DFT results

formula & symmetry & case & functional & remark & result \\
\hline
TaNb2C3 & I4/mmm & on the lattice of TaNb2N3 & RPBE & - & density of states within about 0.2 eV of the Fermi level 0.284 states/eV per atom \\
Hg2AsBr & P3m1 & - & PBEsol & doubtful & volume 31.4 Å³ per atom \\